Calculated properties

Task: estimate the rSCAN result for CdAlInSe4 in I-4, No. 82 (remark: doubtful: it includes the strain energy of another functional's geometry).
Answer: ΔE_mix vs. I-4 CdAl2Se4 and I-4 CdIn2Se4 0.386 meV per atom